Simulation summary

Q: What does PBE+U give for LiEu2Sn7 (space group P-4m2)?
A: The formation energy is -0.3 eV per atom.

Q: What does rSCAN give for Ca2PH (space group P3m1)?
A: The computed band gap is 1.8 eV.

Task: estimate the PBE result for YSi2TaO8 (space group I-4).
Answer: formation energy -2.9 eV per atom

Q: What does optB88-vdW give for Nb2WMoS8 (space group Pmm2) ((010) plane strained biaxially by +2%, remaining dimensions unchanged)?
A: The density of states N(E) averaged over approximately E_F ± 0.4 eV is 0.422 states/eV per atom.

Q: What does r2SCAN give for Ag5InSn2 (space group Pmm2)?
A: The density of states N(E) averaged over approximately E_F ± 0.2 eV is 0.258 states/eV per atom.

Task: estimate the PBE+D4 result for Ca2CuO2Cl2 (space group I4/mmm).
Answer: density of states N(E) averaged over approximately E_F ± 0.2 eV 0.122 states/eV per atom

Task: estimate the PBE result for MgCuZn4O6 (space group P3m1) (at 8 GPa).
Answer: computed band gap 0.0 eV

Task: estimate the PBE result for alpha-Si3N4 ((10-10)-plane biaxial strain: -1.6%).
Answer: unit-cell parameter c 5.569 angstrom, volumetric mass density 3.186 g cm⁻³, ⟨d_NN⟩ 1.727 angstrom, distance from silicon to the closest atom in its first coordination shell 1.716 angstrom, d_max from Si to its first coordination shell 1.751 angstrom and strain along the (10-10) plane normal 1.045 %
As measured, unstrained Si3N4 (α, P31c) has a = 7.748, c = 5.618 Å (298 K) and a density of 3.2 g/cm³ (ceramic, hot pressed).

Q: What does PBEsol give for Cd3Se2Te (space group P3m1)?
A: The volume per atom is 30 Å³ per atom.

Task: estimate the PBEsol result for NaGdTi2O6 (space group I-42m).
Answer: volumetric mass density 5.599 g cm⁻³, ⟨d_NN⟩ 2.036 angstrom, lattice parameter along the a axis 5.322 angstrom, unit-cell parameter c 7.790 angstrom and average distance from the Gd site to its 8 nearest neighbors 2.494 angstrom

Task: estimate the MS2 result for Cu2Co3Ni3 (space group P-4m2).
Answer: magnetization M 0.9 μB/atom

Task: estimate the PBEsol result for WRe (space group Cmmm).
Answer: density of states N(E) averaged over approximately E_F ± 0.2 eV 0.851 states/eV per atom and mean magnitude of the group velocity on the Fermi surface 6.815 10⁵ m/s